α-cristobalite SiO2(101) at a hydroxyl coverage of 4.9 nm⁻² (one OH per silanol Si), reaction O-Zr(NEtMe)3* → O-Zr(NEtMe)(NMeCHMe)* + HNEtMe (hydrogen transfer between ligands; following O-H* + Zr(NEtMe)4 → O-Zr(NEtMe)3* + HNEtMe; the grafted Zr is bonded to one O and one OH of the surface), 1.63 nm² supercell
functional: r2SCAN+rVV10
remark: charges from the smooth valence density
transition-state Bader charge of the reacting zirconium atom: 2.43 e
transition-state Bader charge of the reacting carbon atom: 0.06 e
transition-state Bader charge of the reacting hydrogen atom: 0.30 e
transition-state Bader charge of the reacting nitrogen atom: -1.28 e

bare (-111) surface of monoclinic ZrO2, ligand transfer O* + CF4 → O-CF3* + F*, which hands F to a top Zr atom (originally bonded to 6 O), 1.33 nm² surface cell
functional: r2SCAN+rVV10
transition-state Bader charge of the reacting Zr atom: 2.72 e
transition-state Bader charge of the reacting O atom: -1.13 e
transition-state Bader charge of the reacting C atom: 2.38 e
transition-state Bader charge of the reacting F atom: -0.63 e